Within r2SCAN meta-GGA, hexagonal Al9Ni2Ca (P6/mmm) is found to have a Ni 3d orbital occupancy per atom of 8.9, a centre of gravity of the occupied Ni 3d states with respect to the Fermi energy of -3.40 eV, an Al 3p orbital occupancy per atom of 2.3 and a centre of gravity of the occupied Al 3p states with respect to the Fermi energy of -4.17 eV.
Within r2SCAN meta-GGA, orthorhombic Ga6V2Hf3 (Pmmn) is found to have a Hf 5d orbital occupancy per atom of 3.1, a centre of gravity of the occupied Hf 5d states with respect to the Fermi energy of -2.32 eV, a V 3d orbital occupancy per atom of 3.9, a centre of gravity of the occupied V 3d states with respect to the Fermi energy of -1.49 eV, a Ga 4s orbital occupancy per atom of 1.0 and a centre of gravity of the occupied Ga 4s states with respect to the Fermi energy of -6.78 eV.
Within r2SCAN+U, trigonal NiRbSbF6 (P3) is found to have a Rb 4p orbital occupancy per atom of 6.0, a normalized first moment of the occupied Rb 4p projected density of states about the VBM of -8.33 eV, a Ni 3d orbital occupancy per atom of 8.1, a normalized first moment of the occupied Ni 3d projected density of states about the VBM of -2.36 eV, a Sb 5s orbital occupancy per atom of 1.7 and a normalized first moment of the occupied Sb 5s projected density of states about the VBM of -5.54 eV.
Within r2SCAN meta-GGA, orthorhombic Sc7Si2Te2 (Imm2) is found to have a Te 5p orbital occupancy per atom of 4.6 and a centre of gravity of the occupied Te 5p states with respect to the Fermi energy of -4.39 eV.